First-principles data

r2SCAN+rVV10 predicts that a surface Ga atom (bonded to 3 O, and to C of the adsorbate; 0.8 Å below the adsorbate-free surface's top heavy atom) beside the adsorbed product of the step AlMe2* → AlMe* + Me* (earlier: AlMe3 monomer dissociates at its bond to Me) on bare non-crystalline InGaZnO₄ (coverage 0.86 per nm²) (remark: one small patch, and a learned potential made the glass; the product may have lower forms) has a smallest bond length d(Ga–O) of 1.88 Å, a maximum Ga–O bond length of 1.94 Å and a distance from surface Ga to the bonded C atom of the adsorbate of 1.93 Å.

LAK on r2SCAN geometries predicts that a Zn atom (bonded to 3 O; 3.98 Å from the defect) at interstitial H (charge -1; as a hydroxyl; nearest metals Zn at 2.4 Å, Ga at 2.5 Å, Zn at 2.6 Å, Ga at 2.7 Å and Zn at 2.7 Å) in amorphous phase of In-Ga-Zn-O with 1:2:1 cation stoichiometry (remark: such values missed their lab check; a learned potential made the glass; it may ionize in a larger cell; metals trap two of the electrons, and in HSE06 such forms are almost never as stable as charge +1) has a ⁶⁷Zn quadrupole coupling constant (C_Q) of 51.7 MHz.

ωB97M-V/SMD//B3LYP-D4 predicts that F⁻-induced Zr–O bond scission in the ZrO₂ model cluster Zr(OH)₃-OZr(OH)₃ in water (3 further explicit waters, etchant at 1 mol/L, a path on which the metal first binds the new group) (remark: this method missed its lab check; includes the metal's uptake of water; the metal may hold too few waters; forms with a further bridge, which can be much lower, were left out) has a relative Gibbs energy of the pre-reactive complex (25 °C, separated reactants as zero) of -29.8 kJ/mol, a ΔG_TS1 relative to the sum of the isolated reactants (Zr–F bond making, T = 25 °C) of -0.1 kJ/mol, a ΔG(INT) relative to isolated reactants (bond unbroken, new metal-bound group other than H₂O, T = 25 °C) of -82.3 kJ/mol, a ΔG of TS2 vs. separated reactants (Zr–O cleavage, 25 °C) of -28.7 kJ/mol and a Gibbs free energy of the product complex relative to the separated reactants at 25 °C of -59.0 kJ/mol.

ωB97M(2)//PBE0-D3(BJ) predicts that the gas-phase reaction AlMe2(NMe2) → AlMe(NMe2) + Me (remark: not checked against measurements) has a bond dissociation enthalpy at 298 K of 354.4 kJ/mol.